Simulation summary

Crystal, Case, Functional, Remark, Result
"hydroxylated (-111) surface of monoclinic HfO2, bearing 2.3 terminal and 2.3 bridging OH groups per square nanometre", "reaction O-H* + O-Zr(NMe2)3* → (O)2Zr(NMe2)2* + HNMe2 (later ligand exchange; following O-H* + Zr(NMe2)4 → O-Zr(NMe2)3* + HNMe2; the grafted Zr is bonded to two O of the surface), 1.31 nm² cell", ωB97M-V//r2SCAN+rVV10, "r2SCAN+rVV10 missed its lab check on barriers; other bonds change too; the path ends above the lowest product, and the step's own rise may be far lower", overall energy barrier including desorption (largest rise from any state to a later one) 2.17 eV
bare Pt(111), "O atom (bonded to H and C) of intact adsorbed acetic acid, coverage 0.94 per nm²", r2SCAN+rVV10, -, oxygen–hydrogen bond length 1.00 Å; oxygen–carbon bond length 1.30 Å; vertical offset Δz from the highest non-H atom of the pre-adsorption surface 2.9 Å